Calculated properties

CaNb₃C₃ (space group I4₁32, no. 214) by r²SCAN => V/N 13.8 Å³/atom
Cs₇Zn₁₂InSe₁₆ (space group P1, no. 1), (110)-oriented surface by r2SCAN+rVV10 => E_surf 0.38 J/m^2
ZrAl (space group Pbam, no. 55) by r²SCAN => net magnetization 0.00 μB/atom
Ti₅TaAlSnO (space group Pmn2₁, no. 31) by r²SCAN => shear modulus 61 GPa, elastic modulus (E) 162 GPa
Pd₂AgHg (space group Amm2, no. 38) by r²SCAN => heat of formation -0.15 eV/atom
Co₂ZnGa₄Ge (space group P2, no. 3) by r2SCAN+rVV10 => compression modulus 117 GPa
PdAl (space group Pnma, no. 62) by r²SCAN => net magnetization 0.00 μB/atom
PtTi₄O₁₀ (space group I4₁/a, no. 88) by HSE => calculated band gap 3.03 eV
Ga₃O₃(PO₄) (space group R3m, no. 160), (112̄0)-oriented surface by r²SCAN => E_surf 1.96 J/m^2
PbPa₂O₆ (space group Immm, no. 71) by DD-r2SCANH with spin-orbit coupling => lowest direct band-to-band transition energy minus band gap in DD-r2SCANH 0.11 eV
CsNaLa₂Th₅Sb₈ (space group P3̄m1, no. 164) by r2SCAN+rVV10 => crystallographic density D_x 7.11 g/cm3, energy relative to competing phases 23 meV/atom, atomisation energy per atom 4.89 eV/atom, total density of states (TDOS) at E_F 0.40 per eV per atom
BaAl₂As₂ (space group P2₁/c, no. 14) by r²SCAN => ε_elec from r2SCAN 9.95
AgCu5Ge5BO18 (space group P1) by r2SCAN+U => crystallographic density D_x 3.68 g/cm3, energy relative to competing phases 82 meV/atom
Ti₃Si₂B₂ (space group P6̄m2, no. 187) by r²SCAN => crystallographic density D_x 4.23 g/cm3, atomisation energy per atom 5.87 eV/atom, total density of states (TDOS) at E_F 0.324 per eV per atom
Sm2BiSb (space group P63/mmc) by r²SCAN (remark: 4f moments left out) => net magnetization 0.00 μB/atom
In₄Nb₃O₆ (space group P6̄m2, no. 187) by r2SCAN+rVV10 => V/N 14.3 Å³/atom